DFT results

## baddeleyite-type HfO$_{2}$, In substitutional on Hf neighboring a Mg substitutional on Hf, charge state -1
r²SCAN results
remark: such values missed their lab check, which had only other elements
initial-state shift in Hf 4f core-electron binding energy (ΔCEBE) from its perfect-crystal value, for a single atom 4.4 Å from the defect center: -0.28 eV
initial-state shift in Hf 4f core-electron binding energy (ΔCEBE) from its perfect-crystal value, for a single atom 4.5 Å from the defect center: -0.19 eV